In2Bi2Te5 in P-3m1 was studied in rVV10, where its mean density of states in a window of roughly ±0.2 eV centred on E$_{F}$ equals 0.401 states/eV per atom, its Voigt–Reuss–Hill shear modulus equals 12.88 GPa, its Young's modulus E in the Hill approximation equals 34.60 GPa, its single-crystal elastic constant C11 equals 57.85 GPa, its single-crystal elastic constant C12 equals 25.57 GPa and its single-crystal elastic constant C13 equals 29.88 GPa.